Simulation summary

PBEsol on r2SCAN geometries run on interstitial Cr in amorphous Si₃N₄, defect charge 0, energetically preferred site of each cell, arithmetic mean over cells (remark: not checked against measurements; a learned potential made the glass; the guest binds to a flaw of the glass in some cells; the glass settled further in some cells) finished: incorporation energy with respect to bulk Cr = 1.12 eV, E_sol vs. isolated Cr atom = -3.63 eV
r2SCAN+rVV10 run on clean Ru(0001), band of the skeletal bend at C bonded to two C and O (mixed with the Cu-O stretch of O bonded to C and Cu; the 4th highest in wavenumber of 4 such; one mode per cell) at the reacting site after the step Cu(acac)2 → Cu(acac)* + acac*, computational cell 1.0 nm² in area (remark: the product may have lower forms) finished: portion of the band attributable to the stated motion = 24 %
r2SCAN+rVV10 run on clean Rh(111), band of the antisymmetric Hf-Cl stretch of Cl bonded to Hf and Rh (one mode per cell) at the reacting site after the step HfCl4 → HfCl3* + Cl*, computational cell 1.0 nm² in area (remark: noisy force constants; the product may have lower forms) finished: bond-projected interatomic force constant in Cartesian coordinates = 9.8 eV/Å²
r2SCAN+rVV10 run on free-standing Hf₀.₅Zr₀.₅O₂ slab (parent phase: tetragonal P42/nmc, orientation: (101), cation layers: 6), indexed on the 3.6 × 3.6 × 5.2 Å cell, Hf and Zr in alternate planes, clean, 1 Ba-for-Hf substitution and 1 O vacancy per surface cell of 45 Å², dopants in the middle layers (remark: not checked against measurements; includes the doped film's leaving its phase; the k-mesh can miss a band edge) finished: ionisation energy I measured to the upper of the slab's two vacuum levels = 6.85 eV, ionization potential (IP) at the face with the lower vacuum level = 6.47 eV, electron affinity of the surface with the higher vacuum level = 2.79 eV, χ (surface with lower E_vac) = 2.40 eV, calculated band gap (counting any surface states) = 4.07 eV
r2SCAN+rVV10 run on hexagonal wurtzite Al₀.₆₇Sc₀.₃₃N(0001) slab between the Si-terminated (111) surfaces of two CoSi₂ electrodes shorted together, 8 cation planes thick, ordered alloy with zigzag chains of the rarer cation, fluorite-type CoSi2 strained to fit the film, abrupt single-domain model, polarized from bottom to top, with one N vacancy in the outermost layer at the bottom interface, one per 83 Å², neutral cell, planes counted from the interface that the polarization points away from (remark: not checked against measurements; an electrode reconstructed) finished: out-of-plane polar off-centering of cations relative to anions in cation plane 1 = 0.50 Å, out-of-plane polar off-centering of cations relative to anions in cation plane 2 = 0.51 Å, out-of-plane polar off-centering of cations relative to anions in cation plane 3 = 0.51 Å, out-of-plane polar off-centering of cations relative to anions in cation plane 4 = 0.51 Å, out-of-plane polar off-centering of cations relative to anions in cation plane 5 = 0.51 Å, out-of-plane polar off-centering of cations relative to anions in cation plane 6 = 0.50 Å
LAK on r2SCAN geometries run on amorphous In-Ga oxide (In:Ga = 1:5), Ga atom (bonded to 5 O; 3.71 Å from the defect) at interstitial H (charge -1; as a hydroxyl; nearest metals Ga at 2.3 Å, Ga at 2.8 Å, Ga at 2.8 Å, Ga at 2.8 Å and Ga at 3.2 Å) (remark: such values missed their lab check; a learned potential made the glass; the structure isn't a minimum in HSE06; metals trap two of the electrons, and in HSE06 such forms are almost never as stable as charge +1; the sign means little, as η is near 1) finished: C_Q (e²qQ/h) of ⁷¹Ga = 10.6 MHz
DFT-r2SCAN run on tungsten silicide (WSi₂) [I4/mmm], C11b, tension ∥ [111], all other σij = 0 finished: lateral strain ε_lat parallel to [11̄0] at 1% axial extension = -0.2 %, lateral strain ε_lat parallel to [11̄0] at 2.5% axial extension = -0.4 %, lateral strain ε_lat parallel to [11̄0] at 5% axial extension = -0.8 %, lateral strain ε_lat parallel to [11̄0] at 7.5% axial extension = -1.1 %, lateral strain ε_lat parallel to [11̄0] at 10% axial extension = -1.6 %
DFT-PBEsol run on F diffusion along the coincidence interface of Ir(111) with N-terminated TiN(111), matched at 16:13 surface cells, rotated by 13.9°, TiN strained by 0.8% and 0.8% (remark: the same calculation in r2SCAN missed its lab check; an idealized interface) finished: segregation energy, E_seg, with respect to the most stable bulk site in Ir (negative for attraction) = -3.40 eV
r2SCAN+rVV10 on rev-vdW-DF2 geometries run on bare β-Ga₂O₃(010), ordered monolayer of the sulfonic acid C6H6O3S (R-SO3H → RSO3* + H*, R = phenyl, H* on a surface anion), 2.91 molecules/nm², 2 per cell (remark: not checked against measurements; the uncoated surface has a lower, rebuilt form) finished: reaction energy per molecule relative to the uncoated surface and gas-phase molecules (negative = favorable) = -3.49 eV
DFT-r2SCAN run on amorphous In-Ga oxide (In:Ga = 2:1), H atom (of a hydroxyl; nearest O at 0.971 and 2.48 Å; its O has Ga at 2.04 Å (which has 6 O), In at 2.32 Å (5 O), In at 2.39 Å (6 O)) at interstitial H (charge +1; as a hydroxyl; nearest metals Ga at 2.4 Å, In at 2.6 Å, Ga at 2.9 Å, In at 2.9 Å and In at 3.1 Å) (remark: such values missed their lab check, which had only other elements; a learned potential made the glass) finished: ²H quadrupole coupling constant C_Q = 0.286 MHz, electric field gradient asymmetry parameter = 0.04
PBEsol ΔSCF on r2SCAN+rVV10 geometries run on Cl-terminated Si₀.₅Ge₀.₅(100)-(2×1) (one Cl per dimer atom), surface Si atom (bonded to Cl and Ge, and to 2 O of the adsorbate; 1.4 Å below the adsorbate-free surface's top heavy atom) beside reacted O2 (split into 2 × O (on Si)), at a coverage of 0.82/nm² (remark: one random arrangement of the alloy; other products may be lower) finished: BE(Si 2p3/2) relative to E_vac of the surface prior to adsorption (single-line experimental calibration) = 107.40 eV, Si 2p3/2 CLS relative to the substrate component = 2.04 eV
BEEF-vdW on rev-vdW-DF2 geometries run on clean RuO₂(110), ordered monolayer of the thiol C6H6S (R-SH → RS* + H*, R = phenyl, H* on a surface anion) (remark: this kind of calculation missed its lab check; r2SCAN+rVV10's magnetism here may be an artefact; at one density or more, without spin, though the layer may be magnetic) finished: surface density that minimises the energy per adsorbed molecule (2.55, 3.4 and 5.1 compared) = 2.55 molecules/nm²